First-principles data

1. monoclinic ZrO₂, native O interstitial (Oᵢ), μ_tot(q = 0) = 0 μB, μ_tot(q = -1) = 1 μB: r2SCAN + one-dimensional multiphonon theory with HSE06 coupling (remark: a lower electronic state was found; one charge is never the lowest (negative U); one vibration describes it poorly; from an extrapolated curve; such values missed their lab check badly, and real capture can be far faster) direct multiphonon capture cross-section at 300 K (electron capture at charge 0) 2.8e-16 cm²
2. rutile TiO₂, vacant Ti site (Va_Ti), μ_tot(q = -3) = 1 μB, μ_tot(q = -4) = 0 μB: r2SCAN + one-dimensional multiphonon theory with HSE06 coupling (remark: one charge is never the lowest (negative U); one charge would lose its carrier to a band; depends on the cell's size; the host also self-traps holes; from an extrapolated curve; other routes probably dominate; such values missed their lab check badly, and real capture can be far faster) direct multiphonon capture cross-section at 300 K (hole capture at charge -4) 1.2e-21 cm²
3. HfZrO4 (Pc), vacancy of O next to a vacancy of O, on the O site with 2 Hf + 1 Zr neighbours at a mean 2.11 Å and the O site with 2 Hf + 2 Zr neighbours at a mean 2.19 Å, net spin 0 μB at charge -2 and 1 μB at charge -3: r2SCAN + one-dimensional multiphonon theory with HSE06 coupling (remark: one charge is never the lowest (negative U); one charge would lose its carrier to a band; from an extrapolated curve; such values missed their lab check badly, and real capture can be far faster) direct multiphonon capture cross-section at 300 K (electron capture at charge -2) 2.3e-21 cm²
4. α-Al₂O₃ (R3̄c), Ta dopant on an Al site (Ta_Al), μ_tot(q = +1) = 1 μB, μ_tot(q = 0) = 2 μB: DD-r2SCAN + one-dimensional multiphonon theory with HSE06 coupling (remark: other routes probably dominate; depends on where the coupling is taken; such values missed their lab check badly, and real capture can be far faster) direct multiphonon capture cross-section at 300 K (electron capture at charge +1) 4.2e-22 cm²
5. monoclinic HfO₂, N–Ta defect pair (N_O–Ta_Hf), 4-fold Hf-coordinated O site, mean distance 2.20 Å, total magnetic moment 1 μB for q = -1 and 2 μB for q = -2: r2SCAN + one-dimensional multiphonon theory with HSE06 coupling (remark: the pair isn't bound at some charges; one charge would lose its carrier to a band; such values missed their lab check badly, and real capture can be far faster) direct multiphonon capture cross-section at 300 K (electron capture at charge -1) 4.4e-21 cm²
6. cubic Y2O3 (Ia-3), Bi on Y's site, on the Y site with 6 O neighbours at a mean 2.28 Å, net spin 0 μB at charge +2 and 1 μB at charge +1: HISS + one-dimensional multiphonon theory with HSE06 coupling (remark: one charge is never the lowest (negative U); from an extrapolated curve; other routes probably dominate; such values missed their lab check badly, and real capture can be far faster) direct multiphonon capture cross-section at 300 K (electron capture at charge +2) 1.6e-20 cm²
7. ZnO, Te dopant on an O site (Te_O), μ_tot(q = +2) = 0 μB, μ_tot(q = +1) = 1 μB: HSE06 + one-dimensional multiphonon theory (remark: a lower electronic state was found; one vibration describes it poorly; such values missed their lab check badly, and real capture can be far faster) direct multiphonon capture cross-section at 300 K (hole capture at charge +1) 3.6e-22 cm², direct multiphonon capture cross-section at 450 K (hole capture at charge +1) 1.7e-20 cm², direct multiphonon capture coefficient at 300 K (hole capture at charge +1) 3.2e-15 cm³/s, activation energy of the capture cross-section near 300 K (hole capture at charge +1) 0.29 eV
8. 4H-SiC (P6₃mc), Si–O defect pair (Si_C–Oᵢ), C_h site, net magnetic moment 1 μB when the charge is -1 and 0 μB when it is -2: HSE06 + one-dimensional multiphonon theory (remark: one charge is never the lowest (negative U); such values missed their lab check badly, and real capture can be far faster) direct multiphonon capture cross-section at 300 K (electron capture at charge -1) 2.4e-16 cm², direct multiphonon capture cross-section at 150 K (electron capture at charge -1) 7.4e-17 cm², direct multiphonon capture cross-section at 450 K (electron capture at charge -1) 3.8e-16 cm², direct multiphonon capture coefficient at 300 K (electron capture at charge -1) 4.8e-09 cm³/s, activation energy of the capture cross-section near 300 K (electron capture at charge -1) 0.03 eV
9. zinc-blende CdTe (F-43m), Au on Cd's site, net spin 1 μB at charge 0 and 0 μB at charge -1: HISS + one-dimensional multiphonon theory with HSE06 coupling (remark: from an extrapolated curve; such values missed their lab check badly, and real capture can be far faster) direct multiphonon capture cross-section at 300 K (hole capture at charge -1) 1.1e-14 cm²
10. beta-Ga₂O₃ (C2/m), S–vacancy defect pair (S_O–Va_O), at O sites with 3 Ga neighbors (average 1.91 Å) and 3 Ga neighbors (average 1.91 Å), spin moment 1 μB in the +1 charge state and 0 μB in the 0 charge state, with the 0 charge state in a metastable structure: r2SCAN + one-dimensional multiphonon theory with HSE06 coupling (remark: one charge is never the lowest (negative U); near or past the s-wave limit, so it only shows fast capture; such values missed their lab check badly, and real capture can be far faster) direct multiphonon capture cross-section at 300 K (electron capture at charge +1) 2.9e-12 cm²
11. β-Si₃N₄, C–vacancy defect pair (C_Si–Va_N), at the N site with 3 Si neighbors (average distance 1.74 Å), spin moment 1 μB in the -2 charge state and 0 μB in the -3 charge state, with the -3 charge state in a metastable structure: HSE06 + one-dimensional multiphonon theory (remark: the same atoms are lower as another defect; the repulsion is overstated; such values missed their lab check badly, and real capture can be far faster) direct multiphonon capture cross-section at 300 K (electron capture at charge -2) 2e-21 cm², direct multiphonon capture cross-section at 150 K (electron capture at charge -2) 3.1e-23 cm², direct multiphonon capture cross-section at 450 K (electron capture at charge -2) 1.7e-20 cm², direct multiphonon capture coefficient at 300 K (electron capture at charge -2) 2.8e-14 cm³/s, activation energy of the capture cross-section near 300 K (electron capture at charge -2) 0.15 eV
12. c-BN, Ti dopant on a B site (Ti_B), μ_tot(q = +1) = 0 μB, μ_tot(q = 0) = 1 μB: r2SCAN + one-dimensional multiphonon theory with HSE06 coupling (remark: from an extrapolated curve; other routes probably dominate; such values missed their lab check badly, and real capture can be far faster) direct multiphonon capture cross-section at 300 K (electron capture at charge +1) 3.8e-21 cm²
13. GaN, Li–Mg defect pair (Li_Ga–Mg_Ga), μ_tot(q = +1) = 2 μB, μ_tot(q = 0) = 1 μB: r2SCAN + one-dimensional multiphonon theory with HSE06 coupling (remark: the same atoms are lower as another defect; the spin is unsure; other routes probably dominate; such values missed their lab check badly, and real capture can be far faster) direct multiphonon capture cross-section at 300 K (electron capture at charge +1) 1.2e-21 cm²
14. rhombohedral LaAlO₃ (R3̄c), Ca dopant on a La site (Ca_La), μ_tot(q = 0) = 1 μB, μ_tot(q = -1) = 0 μB: HISS + one-dimensional multiphonon theory with HSE06 coupling (remark: from an extrapolated curve; near or past the s-wave limit, so it only shows fast capture; such values missed their lab check badly, and real capture can be far faster) direct multiphonon capture cross-section at 300 K (hole capture at charge -1) 2.4e-14 cm²
15. Si, Au–Se defect pair (Au_Si–Se_Si), μ_tot(q = +1) = 2 μB, μ_tot(q = 0) = 1 μB: DD-r2SCAN + one-dimensional multiphonon theory with HSE06 coupling (remark: the spin is unsure; from an extrapolated curve; other routes probably dominate; such values missed their lab check badly, and real capture can be far faster) direct multiphonon capture cross-section at 300 K (electron capture at charge +1) 9.8e-22 cm²
16. InGaZnO4 (P2/m), N on O's site next to Sn on In's site, with its cations ordered, on the In site with 6 O neighbours at a mean 2.19 Å and the O site with 1 Ga + 3 In neighbours at a mean 2.15 Å, net spin 1 μB at charge +3 and 2 μB at charge +2, in a metastable form at charge +2: HISS + one-dimensional multiphonon theory with HSE06 coupling (remark: it has rearranged away from the named sites; one charge is never the lowest (negative U); the pair isn't bound at some charges; one vibration describes it poorly; from an extrapolated curve; near or past the s-wave limit, so it only shows fast capture; such values missed their lab check badly, and real capture can be far faster) direct multiphonon capture cross-section at 300 K (electron capture at charge +3) 1.6e-13 cm²
17. alpha-quartz SiO₂ (P3₂21), Zr–Zr defect pair (Zr_Si–Zr_Si), net magnetization 0 μB (q = 0), 1 μB (q = -1), metastable geometry for q = -1: DD-r2SCAN + one-dimensional multiphonon theory with HSE06 coupling (remark: the same atoms are lower as another defect; the pair isn't bound at some charges; one vibration describes it poorly; such values missed their lab check badly, and real capture can be far faster) direct multiphonon capture cross-section at 300 K (electron capture at charge 0) 4.6e-14 cm²
18. GaAs, Sn–vacancy defect pair (Sn_Ga–Va_As), μ_tot(q = +2) = 0 μB, μ_tot(q = +1) = 1 μB: DD-r2SCAN + one-dimensional multiphonon theory with HSE06 coupling (remark: one charge is never the lowest (negative U); the carrier changes its orbital on the way; such values missed their lab check badly, and real capture can be far faster) direct multiphonon capture cross-section at 300 K (hole capture at charge +1) 2.9e-18 cm²
19. AlN, Ta dopant on an Al site (Ta_Al), μ_tot(q = 0) = 2 μB, μ_tot(q = -1) = 3 μB: DD-r2SCAN + one-dimensional multiphonon theory with HSE06 coupling (remark: the carrier changes its orbital on the way; from an extrapolated curve; such values missed their lab check badly, and real capture can be far faster) direct multiphonon capture cross-section at 300 K (electron capture at charge 0) 6.5e-14 cm²
20. GaP, Mn dopant on a Ga site (Mn_Ga), μ_tot(q = 0) = 4 μB, μ_tot(q = -1) = 5 μB: r2SCAN + one-dimensional multiphonon theory with HSE06 coupling (remark: from an extrapolated curve; other routes probably dominate; such values missed their lab check badly, and real capture can be far faster) direct multiphonon capture cross-section at 300 K (hole capture at charge -1) 1.3e-14 cm²
21. diamond (C), substitutional Li impurity (Li_C), μ_tot(q = -2) = 1 μB, μ_tot(q = -3) = 0 μB: HSE06 + one-dimensional multiphonon theory (remark: an unsure charge correction; other routes probably dominate; the repulsion is overstated; such values missed their lab check badly, and real capture can be far faster) direct multiphonon capture cross-section at 300 K (electron capture at charge -2) 1.5e-24 cm², direct multiphonon capture cross-section at 450 K (electron capture at charge -2) 2.3e-23 cm², direct multiphonon capture coefficient at 300 K (electron capture at charge -2) 2.6e-17 cm³/s
22. tetragonal SrTiO3 (I4/mcm), vacancy of Sr, net spin 1 μB at charge -1 and 0 μB at charge -2: DD-r2SCAN + one-dimensional multiphonon theory with HSE06 coupling (remark: one charge is never the lowest (negative U); depends on the cell's size; may include a distortion of the host itself; such values missed their lab check badly, and real capture can be far faster) direct multiphonon capture cross-section at 300 K (electron capture at charge -1) 2.6e-23 cm²
23. hexagonal La2O3 (P-3m1), Cr on La's site, net spin 1 μB at charge +2 and 2 μB at charge +1: DD-r2SCAN + one-dimensional multiphonon theory with HSE06 coupling (remark: the host also self-traps holes; from an extrapolated curve; such values missed their lab check badly, and real capture can be far faster) direct multiphonon capture cross-section at 300 K (hole capture at charge +1) 2.2e-17 cm²